DFT results

Formula  System  Theory  Remark  Core-level Zn 2p binding-energy shift (relative to its element's mean in the defect-free film) [eV]
amorphous InGaZnO4  Zn atom (with a share of the trapped electrons; neighbours O at 1.85, 1.88 and 1.95 Å; nearest metal In at 2.89 Å; 3.29 Å from the defect) at an O vacancy (charge 0; the missing O was bonded to 2 Ga and 1 Zn; nearest metals In at 2.1 Å, Zn at 2.1 Å, Ga at 2.2 Å, Ga at 2.9 Å and In at 3.2 Å)  HSE06 ΔSCF on r2SCAN geometries  not checked against measurements; a learned potential made the glass  0.40